(110)-oriented Mo₂TaO₆ surface (P4₂nm)
functional: r2SCAN+U
E_ads(H) on an anion: -0.99 eV

(110)-oriented Ti₂MnO₆ surface (P4₂/mnm), on: anion, u: Mn 0
functional: r2SCAN+U with 0 eV on Mn
E_ads(H) on an anion: -2.61 eV

vanadium(V) oxide (V₂O₅) (P4/n), (001) facet
functional: r2SCAN+rVV10
E_ads(H) on an anion: -0.47 eV

(001)-oriented scheelite-type cerium(IV) germanate surface, on: anion
functional: r²SCAN
E_ads(H) on an anion: -1.18 eV